When wurtzite GaN with 8.33% B on the cation sublattice ((0001) thin film under +3% biaxial strain, one quasirandom Ga₄₄B₄N₄₈ supercell) is calculated with PBEsol (remark: the same calculation in HSE06 missed its lab check), the calculated electronic band gap (counting any defect levels) is 1.77 eV.
We ran HSE06 on r²SCAN+rVV10 geometries on polar orthorhombic (Pca21) HfO2 ((011) film at +3% biaxial strain, lowest unconstrained path found for polarization reversal in 32 formula units) and found that its calculated electronic band gap (at the transition state) is 6.01 eV.
We ran LDA on a parallel bilayer of MoSe2 in AbA BcB stacking (under a vertical pressure of 4 GPa, sites lettered from the bottom, anions in capitals) (remark: not checked against measurements) and found that its calculated electronic band gap is 0.77 eV.
When ZrO₂ in the tetragonal P42/nmc phase (film constrained in plane to the (011) net of the polar phase, biaxially strained by +1%, in its own energetically favored orientation) is calculated with HSE06 on r²SCAN+rVV10 geometries (remark: not checked against measurements), the calculated electronic band gap is 5.72 eV.
When wurtzite AlN alloyed with Zn and Sn at 12.5% and 12.5% of the cation sites, respectively (fully relaxed, single Al₃₆Zn₆Sn₆N₄₈ SQS) is calculated with LDA (remark: the same calculation in HSE06 missed its lab check), the calculated electronic band gap (counting any defect levels) is 1.46 eV.
We ran HSE06 on r²SCAN+rVV10 geometries on wurtzite AlN with Sc on 25% of the cation sites, with the dopants filling adjacent basal planes in turn (stress-free, Al36Sc12N48 cell, lowest unconstrained path found for polarization reversal in 48 formula units) and found that its calculated electronic band gap (at the transition state) is 4.30 eV.
When monoclinic (P21/c) Hf0.5Zr0.5O2 with Ti on 6.25% of the cation sites (clamped to the polar phase's (111) plane at -2% biaxial strain, in its own lowest orientation, one quasi-random Hf15Zr15Ti2O64 cell) is calculated with HSE06 on r²SCAN+rVV10 geometries (remark: not checked against measurements; the monoclinic phase is strongly distorted), the calculated electronic band gap (counting any defect levels) is 5.05 eV.
When perovskite SrTiO3 ((110) film clamped to the lattice of SrVO3, space group Imm2) is calculated with DD-PBE0 on r²SCAN+rVV10 geometries (remark: not checked against measurements), the calculated electronic band gap is 3.41 eV.